According to HSE06 on r2SCAN geometries, a Ga atom (bonded to 4 O at 1.79 to 1.95 Å) in InGaZnO4 in the amorphous phase (quenched, defect-free, sample ID 1) (remark: such values missed their lab check; a learned potential made the glass) has a ⁷¹Ga C_Q of 23.1 MHz.